HSE run on Na2HOBr [P21/m], (010) surface, 3.7 Å film finished: E_vac − E_VBM = 6.9 eV
GGA-PBEsol run on CrGeO4 [I41md], (110) surface, 4.4 Å film finished: E_vac − E_VBM = 6.5 eV
HSE06@PBE run on KCNSe [Pbcm], (010) surface plane, 6.7 Å thick finished: E_vac − E_VBM = 6.4 eV
LAK run on Ge2STe [P2_1/m], (100) surface plane, 17.3 Å thick finished: E_vac − E_VBM = 4.5 eV
rev-vdW-DF2 run on CdZn2S3 [Imm2], (100) surface, 7.7 Å film finished: E_vac − E_VBM = 6.1 eV
HSE run on VNbO4 (vanadium niobium oxide) [I4_1/a], (001) surface plane, 12.6 Å thick finished: E_vac − E_VBM = 6.1 eV
SCAN+rVV10 run on BaSr2Sc2O6 (barium strontium scandium oxide) [I4/mmm], (101) surface plane, 8.0 Å thick finished: E_vac − E_VBM = 4.7 eV
HISS run on AgGaOS [P21/c], (001) surface, 8.7 Å film finished: E_vac − E_VBM = 7.3 eV
HSE run on Mg2Pb2SnS5 [R-3m], (11-20) surface, 3.9 Å film finished: E_vac − E_VBM = 5.7 eV
r²SCAN run on YInGaN3 (yttrium indium gallium nitride) [P2_1], (100) surface plane, 10.6 Å thick finished: E_vac − E_VBM = 5.9 eV
HSE run on SnGe4SSe4 [R3m], (11-20) surface plane, 7.9 Å thick finished: E_vac − E_VBM = 5.2 eV
HSE run on tetragonal BaO2 [I4/mmm], (100) surface, 20.8 Å film finished: E_vac − E_VBM = 4.3 eV
r²SCAN+D3(BJ) run on Sn3Se2S4 [P-1], sheet, 1 layer finished: E_vac − E_VBM = 6.8 eV
r²SCAN+rVV10 run on BaO6Cl2 [Fdd2], (010) surface, 13.3 Å film finished: E_vac − E_VBM = 7.4 eV
HSE03 run on MgHfN2 [R-3m], (10-10) surface, 5.5 Å film finished: E_vac − E_VBM = 4.2 eV
HISS run on Li2HfCl6 (lithium hafnium chloride) [R-3], two-dimensional (2D) nanosheet, number of layers: 2 finished: E_vac − E_VBM = 9.7 eV
r²SCAN run on Tl2ZnF4 (thallium zinc fluoride) [I4/mmm], (001) surface plane, 6.9 Å thick finished: E_vac − E_VBM = 6.3 eV
GGA-PBEsol run on Tl2PdHgCl6 (thallium palladium mercury chloride) [C2/m], (010) surface plane, 10.2 Å thick finished: E_vac − E_VBM = 6.3 eV
WC run on Bi2O2ClBr, neutral antisite Br on the Cl sublattice (Br_Cl) in a sheet, in-plane strain εxx = εyy = -2%, 24 atoms per cell finished: E_vac − E_VBM = 7.1 eV
AM05 run on SnSe, (110) film, about 8 Å thick finished: E_vac − E_VBM = 4.5 eV
r²SCAN run on CdSn3Se4 (cadmium tin selenide) [R-3m], (10-10) surface plane, 6.0 Å thick finished: E_vac − E_VBM = 4.8 eV
r²SCAN run on SiBiTe3 [R-3], sheet, 3 layers finished: E_vac − E_VBM = 5.2 eV
HSE06+D3 run on Mg3Sn5O8 (magnesium tin oxide) [Cmm2], two-dimensional (2D) nanosheet, number of layers: 2 (remark: doubtful) finished: E_vac − E_VBM = 5.2 eV
r²SCAN run on Ag5F4Br [I4/m], (100) surface plane, 11.7 Å thick finished: E_vac − E_VBM = 5.8 eV
HSE run on Ag4SiO4 [P4_2/n], (001) surface plane, 9.3 Å thick finished: E_vac − E_VBM = 6.8 eV
HSE run on Sr2AsI, (11-20)-oriented slab, thickness: approx. 9 Å, indexing: ordered cell, substitution: Sb for outermost As finished: E_vac − E_VBM = 4.0 eV
r²SCAN run on RbGaP (rubidium gallium phosphide) [C2/m], (010) surface plane, 7.9 Å thick finished: E_vac − E_VBM = 2.5 eV
HSE run on SrTe [P63/mmc], (10-10) surface, 15.9 Å film finished: E_vac − E_VBM = 5.7 eV
HSE run on MgHg2Zn2Te5 (magnesium mercury zinc telluride) [Imm2], (100) surface plane, 6.7 Å thick finished: E_vac − E_VBM = 5.3 eV
GGA-PBEsol run on BiAlO3 (bismuth aluminum oxide), (001)-oriented slab, thickness t ≈ 10 Å (ordered-cell indices) finished: E_vac − E_VBM = 5.8 eV
r²SCAN run on TiS2 (titanium sulfide) [C2/m], two-dimensional (2D) nanosheet, number of layers: 3 finished: E_vac − E_VBM = 6.1 eV
r²SCAN run on ScCuO2 (scandium copper oxide), (11-20)-oriented slab, thickness ~10 Å, In replacing the outermost Sc atoms finished: E_vac − E_VBM = 4.4 eV